Simulation summary

Formula; Space group; Case; Functional; Remark; Accepting-mode phonon energy ħΩ for charge state 0, along the 0/-1 configuration coordinate [meV]; Relaxation energy in charge state -1, from the equilibrium geometry of charge state 0 [eV]; Huang–Rhys factor in charge state -1, starting from the geometry of charge state 0; Accepting-mode phonon energy ħΩ for charge state -1, along the 0/-1 configuration coordinate [meV]; Emission FWHM at 0 K for electron capture in charge state 0 [eV]
rutile SnO2; P4_2/mnm, No. 136; substitutional Ga impurity at the Sn site (GaSn), net spin 1 μB at charge 0 and 0 μB at charge -1; hybrid DFT (HSE06); such values missed their lab check; 27; 1.27; 36; 31; 0.53